At the r²SCAN molecular dynamics level, a recoiling Si atom in disilicon dinitride oxide (Si$_2$N$_2$O) (sinoite structure, c < b < a, PKA with 3 N and 1 O nearest neighbours, 200 atoms at 0 K, launch direction [0.4 -1 0.14] lying 32° from the nearest bond, closest pass 0.5 Å to the Si atom 3.0 Å ahead, a single trajectory at a recoil energy of 56.3 eV) shows a recoil atom kinetic energy after 36.96 fs of 0.44 eV, a recoil atom kinetic energy after 55.3 fs of 0.01 eV, a recoil atom kinetic energy after 83.28 fs of 0.21 eV, a recoil atom kinetic energy after 123.46 fs of 0.84 eV, a recoil atom kinetic energy after 184.81 fs of 0.32 eV and a recoil atom kinetic energy after 275.46 fs of 0.85 eV.